Computed values

- hexagonal Cr4GeC2As (space group P-6m2), phosphorus replacing carbon (P_C), 1-in-8 replacement: r2SCAN (remark: doubtful) net μ_spin per cell 30.75 μB
- rhombohedral Ga7Te10 (space group R32), iodine replacing tellurium (I_Te) (site 1 of 5), 1-in-20 replacement: LDA (remark: doubtful: it includes the strain energy of another functional's geometry) energy of substitution 0.32 eV
- Ga2GeS (space group I-42d), (110) surface, 7.9 Å film: HSE06 electron affinity χ 3.66 eV
- orthorhombic Ca2C3 (space group Pnnm): Hartree-Fock Debye temperature from elastic constants 403.9 K